{"formula": "AgInCuSn", "sg": "Pm", "xc": "PBEsol", "lattice constant a [Å]": 5.484, "lattice constant b [Å]": 4.246, "lattice constant c [Å]": 6.716, "density [g/cm³]": 8.603, "mean distance to the nearest neighbour [Å]": 2.701, "β of the conventional cell [°]": 91.41}